Calculated properties

crystal & symmetry & case & method & density [g/cc] & average distance from each atom to its closest neighbor [Å] & minimum first-shell distance around Ti [Å] & maximum first-shell bond length around titanium [Å] & average Poisson strain [%] & measured \\
\hline
rock-salt TiC & Fm-3m & -2% uniaxial strain parallel to [001] & DFT (PBEsol) & 5.073 & 2.106 & 2.106 & 2.157 & 0.378 & unstrained TiC (Fm-3m): density = 4.95 g/cm³ \\